Calculated properties

a (110) superlattice of rutile TiO2 and GeO2, 3 and 1 cation planes in turn, stress-free by LDA (remark: not checked against measurements) => total energy referenced to 0.75 rutile-phase TiO2 plus 0.25 rutile-phase GeO2 18.5 meV per formula unit